Computed values

r²SCAN run on YSc5SiSe3S2 [Cm, no. 8] finished: volume = 20.3 Å³ per atom